r2SCAN+rVV10 gives butyltrihydroxysilane adsorbed on amorphous SiO$_{2}$ surface bearing 4.1 OH groups per nm² (supercell area of 1.45 nm²) (remark: not checked against measurements; one patch of a glass that a learned potential made; the slab has a lower form) a molecular adsorption energy (negative if bound) of -1.39 eV.